Task: estimate the r²SCAN+D3(BJ)-ATM+SOC result for a nanosheet of monoclinic Sn₂Se₃Te (Pm, monoclinic) (2-layer stack) (remark: doubtful).
Answer: ionization energy 5.7 eV